Computed values

We ran transition-state theory on r²SCAN+rVV10 on one CO2 molecule in low-density SiO2 glass (remark: not checked against measurements; the glass is a bond-switching model; uncertain by an order of magnitude or more; a real film may be far more permeable; in some cells what the saddle joins is unconfirmed, or a lower path may be missing, or the top is approximate, as no saddle converged, or one of the path's saddles is unconfirmed, so the barrier may be too low) and found that its log10 of the permeability in mol/(m s Pa) (dilute gas, 200 °C, median over 5 cells) is -12.5, its log10 of the permeability in mol/(m s Pa) (dilute gas, 400 °C, median over 5 cells) is -13.1 and its log10 of the permeability in mol/(m s Pa) (dilute gas, 900 °C, median over 5 cells) is -13.7.
When Ni2H (space group P-3m1) is calculated with rev-vdW-DF2, the highest phonon frequency, without LO-TO splitting is 826 cm-1, the zero-point energy is 0.067 eV/atom and the vibrational entropy at 298 K per mole of formula units is 62.4 J/(mol K).
We ran HSE06 on r²SCAN+rVV10 geometries on a slab model of the monoclinic Hf0.5Zr0.5O2 (-101) surface (P21/c, free-standing, 8 cation layers) (alternating Hf and Zr planes, 1 × (2 N substituted for 3 O) per 35 Å² cell on each surface) (remark: not checked against measurements; the k-mesh can miss a band edge) and found that its electron affinity (from the bulk band edge, mean of both faces) is 2.31 eV.
We ran a collision-limit estimate on ωB97M(2)//PBE0-D3(BJ) on the gas-phase reaction TiCl3(OiPr) → TiCl3 + OiPr (remark: not checked against measurements) and found that its log10 of an upper bound on the high-pressure rate constant in s⁻¹ (200 °C) is -27.0, its log10 of an upper bound on the high-pressure rate constant in s⁻¹ (300 °C) is -18.9 and its log10 of an upper bound on the high-pressure rate constant in s⁻¹ (400 °C) is -13.2.
We ran PBEsol on HSE06 geometries on the v(Si)–B(Ge) center in zinc-blende Si0.5Ge0.5 (space group F-43m, no. 216) (an ordered alloy, charge -1, spin 1, about C3v symmetry, nucleus: Ge with 4 Si at 2.40 to 2.41 Å, 4.08 Å from the atom with the most spin, mean of 3 alike) (remark: the ground state is unsure; the isotropic part lacks core polarization) and found that its isotropic ⁷³Ge hyperfine coupling a is -3.85 MHz and its axial ⁷³Ge hyperfine coupling b (A∥ = a + 2b) is -0.73 MHz.
When the reaction CH2CH* → C2H2* + H* on Si-terminated Mo5Si3(110) is calculated with r²SCAN+rVV10//rev-vdW-DF2 (remark: not checked against measurements), the reaction energy (each species adsorbed separately) is -0.49 eV.
When a Ga atom (bonded to 4 O at 1.80 to 1.85 Å) in In-Ga-Zn oxide (amorphous, 1:3:2 metal atomic ratio) (quenched, defect-free, sample ID 2) is calculated with LAK on r²SCAN geometries (remark: such values missed their lab check; a learned potential made the glass), the quadrupole coupling C_Q of ⁷¹Ga is -13.3 MHz.
When the gas-phase dissociative ionization e⁻ + RhCp(CNMe) → Rh(CNMe) + Cp⁺ + 2 e⁻ (CNMe: methyl isocyanide) is calculated with PBE0-D3(BJ)//ωB97X-D3(BJ) (remark: not checked against measurements; a ground state's spin is unsure), the thermochemical threshold energy at 0 K is 11.17 eV.
We ran r2SCAN on an O atom (bonded to 3 In and 1 Ga; 2.92 Å from the defect) at interstitial H (charge +1; as a hydroxyl; nearest metals In at 2.5 Å, In at 2.7 Å, Ga at 2.7 Å, Ga at 2.9 Å and In at 3.1 Å) in amorphous InGaZnO4 (a-InGaZnO4) (remark: such values missed their lab check; a learned potential made the glass) and found that its quadrupole coupling C_Q of ¹⁷O is -1.46 MHz and its field-gradient asymmetry η is 0.76.
We ran PBEsol ΔSCF on r²SCAN+rVV10 geometries on a C atom (in C4O4W; bonded to O and W, and to 3 Mo of the surface; one of 3 alike) of the adsorbed product of the step W(CO)5* → W(CO)4* + CO* (earlier: W(CO)6 dissociates at its bond to CO) on Mo(110) (clean surface) (θ = 0.89 nm⁻²) (remark: its lab check passed, but had no case like this; the product may have lower forms) and found that its core-level C 1s binding energy (from the Fermi level, calibrated to one measured line) is 284.83 eV.
When gaseous Sc(N(CH3)2)3 is calculated with PBE0-D3(BJ), the dipole moment is 0.01 D, the HOMO energy is -5.62 eV, the calculated HOMO-LUMO gap is 4.54 eV, the zero-point energy is 638.2 kJ/mol and the standard entropy at 298 K is 514 J/(mol K).
We ran CCSD(T)//ωB97X-D3(BJ) on the gas-phase dissociation AlEtCl2 → AlEtCl + Cl (remark: not checked against measurements) and found that its bond dissociation energy at 0 K is 5.11 eV.
When a C atom (in C5H7O; bonded to O and 2 C) of reacted acetylacetone (enol) (split into C5H7O (on Si) and OH (on Si)) on bare Si(100) in the p(2×2) buckled-dimer reconstruction (θ = 0.85 nm⁻²) is calculated with HSE06 ΔSCF on r²SCAN+rVV10 geometries (remark: not checked against measurements; other products may be lower; less sure, as electrons probably drifted into a level that the hole pulls down), the core-level C 1s binding-energy shift (relative to C bonded to O and 2 C in gaseous Hacac, 1.25, 1.43 and 1.50 Å from its heavy neighbours) is -1.46 eV.
When Gd substituting for Hf at the 180° domain wall on (010) in ferroelectric orthorhombic (Pca2_1) Hf0.5Zr0.5O2 (tetragonal pattern preserved, polar layers aligned, layered cation ordering alternating along c, charge state -1, defect at (0, 0, 0) in the nonpolar parent cell, one defect per 53 Å² of wall area) is calculated with HSE06 on r²SCAN+rVV10 geometries (remark: not checked against measurements; the wall is held partway through a step, so it depends on the defects' spacing; uncorrected for its images' field, which can attract the wall), the binding energy to the wall (positive if they attract) is 0.124 eV.
When B2 ScCu (space group Pm-3m) (r2SCAN structure) is calculated with HSE06, the product ρλ of resistivity and mean free path (constant mean free path) is 9.00 ×10⁻¹⁶ Ω m².
We ran HSE06 on r²SCAN+rVV10 geometries on α-PbO2-type TiO2 with 2 Pb for Ti and 2 O vacancies in 8 formula units (lowest in energy of the arrangements tried, cell shape and volume relaxed, space group P1) (remark: not checked against measurements; the α-PbO2-type cell is probably only metastable; the α-PbO2-type cell is partly reconstructed; the α-PbO2-type cell's phonons weren't tested) and found that its calculated band gap is 3.3 eV.
We ran PBE0-D3(BJ) on the gas-phase reaction IrCl4 → IrCl3 + Cl (remark: not checked against measurements; a ground state's spin is unsure) and found that its bond dissociation enthalpy at 298 K is 237.3 kJ/mol and its reaction entropy at 298 K and 1 bar is 140 J/(mol K).
When an O atom (bonded to 2 In, 1 Ga and 1 Zn at 1.82 to 2.36 Å) in In-Ga-Zn oxide (amorphous, 2:1:2 metal atomic ratio) (quenched, defect-free, sample ID 2) is calculated with r²SCAN with semicore states (remark: such values missed their lab check; a learned potential made the glass), the quadrupole coupling C_Q of ¹⁷O is 2.56 MHz.
When Co on Si's site in TiSi2 (space group Cmcm) (the 4c Si site whose nearest neighbor is Si at 2.38 Å) is calculated with r2SCAN (remark: not checked against measurements), the formation energy relative to that of Co's most stable site (extreme Ti-rich limit, where a native defect costs no energy) is 0.34 eV, the formation energy relative to that of Co's most stable site (extreme Si-rich limit, where a native defect costs no energy) is 1.20 eV and the formation energy relative to that of Co's most stable site (chemical potentials midway between their two extremes) is 0.34 eV.
We ran HSE06 on r²SCAN geometries on an O atom (bonded to 1 In and 3 Zn; 3.19 Å from the defect) at an O vacancy (charge +2; the missing O was bonded to 3 In; nearest metals In at 2.1 Å, In at 2.3 Å, In at 2.9 Å, Zn at 2.9 Å and Zn at 3.1 Å) in amorphous indium-zinc oxide (1:5 In:Zn) (remark: such values missed their lab check; a learned potential made the glass; includes a lasting rearrangement of the glass) and found that its quadrupole coupling C_Q of ¹⁷O is -1.00 MHz.
We ran r²SCAN ΔSCF on a Li(Hf) center in m-hafnium dioxide (charge -1, atom: Hf with 6 O at 2.04 to 2.20 Å, 3.7 Å from the defect) (remark: such values missed their lab check, which had only other elements; the frozen core may make Hf's shifts 10 to 20% too large) and found that its core-level Hf 4f binding-energy shift (relative to the perfect crystal) is -0.08 eV, its initial-state part of the Hf 4f shift (relative to the perfect crystal) is -0.08 eV and its final-state (screening) part of the Hf 4f shift (relative to the perfect crystal) is 0.00 eV.
We ran HSE06-D3(BJ)//r²SCAN+rVV10 on the reaction Al* + F* + SiCl4(g) → AlCl* + SiFCl3(g) at a top Al atom (originally bonded to 3 O and 3 F) on fluorinated α-Al2O3(0001), with 15.3 F per nm² (1.37 nm² cell) (remark: not checked against measurements) and found that its reaction energy of the ligand's uptake is 0.52 eV.
When an O atom (bonded to 1 In and 2 Ga; 2.74 Å from the defect) at interstitial H (charge -1; as a hydroxyl; nearest metals In at 2.6 Å, Ga at 2.8 Å, Ga at 2.8 Å, In at 2.9 Å and Ga at 3.0 Å) in amorphous In-Ga oxide (In:Ga = 3:1) is calculated with LAK on r²SCAN geometries (remark: such values missed their lab check; a learned potential made the glass; it may ionize in a larger cell; metals trap two of the electrons, and in HSE06 such forms are almost never as stable as charge +1), the quadrupole coupling C_Q of ¹⁷O is -3.63 MHz.
When a free-standing (001) film of 6 cation layers cut from polar orthorhombic (Pca21) HfO2 (polar axis c, 1×2 cell, with 2 × (OH⁻ added on the positive face and H⁺ added on the negative face), doped with 1 Ta for Hf and 1 N for O per 52 Å² cell, dopants in the outermost cation layer at the polarization's negative face) is calculated with r²SCAN on r²SCAN+rVV10 geometries (remark: not checked against measurements; includes a lasting rearrangement of the host), the solution energy (taking up monoclinic TaON and giving off monoclinic HfO2) is -0.729 eV per Ta.